crystal; symmetry; system; method; D(E) averaged from about 0.2 eV below to about 0.2 eV above EF [states/eV per atom]
RuSrSi2; P2_1/m, No. 11; (100) surface plane, d_slab = 9.0 Å; DFT (PBEsol); 0.425